DFT results

compound  symmetry  theory  result
BaPt3As  Cmcm, No. 63  DFT (r2SCAN)  Pt–As nearest-neighbor distance 2.42 Å; Ba–Pt nearest-neighbor distance 3.07 Å
BaPdSn4  Cmcm, No. 63  DFT (r2SCAN)  computed energy gap including spin-orbit interaction 0.00 eV
Nb6RuIn  Pm-3, No. 200  DFT (r2SCAN)  zz component of the Nb electric-field-gradient tensor in its principal axis system 9.58 ×10²¹ V/m²; Nb quadrupolar asymmetry parameter ηQ 0.93; magnitude of e²qQ/h at the Nb site 74.1 MHz; max. NQR freq. (Nb) 11.4 MHz; zz component of the Ru electric-field-gradient tensor in its principal axis system 0.00 ×10²¹ V/m²; zz component of the In electric-field-gradient tensor in its principal axis system 0.00 ×10²¹ V/m²
Na3ThPa2Te6  P-1, No. 2  r2SCAN+rVV10  μ_0M_s 0.15 T; spin polarisation P(EF) 56 %
EuHg  Pm-3m, No. 221  r2SCAN+U  average spin moment ms per Eu site including the moments it induces 7.3 μB
La7Rh5In6Ge3  P-6  DFT (r2SCAN)  Rh–Ge nearest-neighbor distance 2.53 Å; Rh–In nearest-neighbor distance 2.79 Å; La–Rh nearest-neighbor distance 3.00 Å; La–Ge nearest-neighbor distance 3.13 Å
Ni2PdGe4  R-3m  DFT (r2SCAN)  mean Bader atomic volume of nickel 12.3 Å³; mean Bader atomic volume of palladium 18.1 Å³; mean Bader atomic volume of germanium 15.9 Å³
NiB  Cmcm  DFT (r2SCAN)  CIELAB lightness 77; CIE 1976 a* coordinate -2; b* 1; C*ab 2
Sc3Pd4Cd  R-3m, No. 166  DFT (r2SCAN)  worst-axis resistivity scaling figure of merit ρ0 × λ 10.8 ×10⁻¹⁶ Ω m²
NiFeTe2  P-4m2, No. 115  r2SCAN+rVV10  E_f -0.1 eV atom⁻¹
K2CmF6  Immm, No. 71  r2SCAN shifted to the HSE06 gap  computed absorption onset relative to the band gap 0.45 eV; direct absorption edge (α = 10 μm⁻¹) 3.98 eV; direct optical absorption coefficient α at λ = 589 nm 0.00 per μm; maximum theoretical PV efficiency for a 0.5-micrometer-thick absorber (direct absorption only) 6.4 %
Sc2AgIn  Fm-3m, No. 225  DFT (r2SCAN)  mean Bader atomic volume of scandium 12.7 Å³; mean Bader atomic volume of silver 27.7 Å³; mean Bader atomic volume of indium 32.0 Å³
Mg3Zn4Ga4  Immm, No. 71  DFT (r2SCAN)  Zn 3d projected DOS at the Fermi level (states/eV per Zn atom) 0.011; Ga 4s projected DOS at the Fermi level (states/eV per Ga atom) 0.070; Ga 4p projected DOS at the Fermi level (states/eV per Ga atom) 0.34
Ba2Au2In  P4/mbm, No. 127  DFT (r2SCAN)  average QTAIM charge of Ba 1.25 e; average QTAIM charge of Au -1.04 e; average QTAIM charge of In -0.42 e
MgCd3Te4  P-43m, No. 215  GW (G0W0@r2SCAN)  computed band gap Eg 2.3 eV
FeNiZn2  P4/mmm, No. 123  DFT (r2SCAN)  E_f -0.1 eV atom⁻¹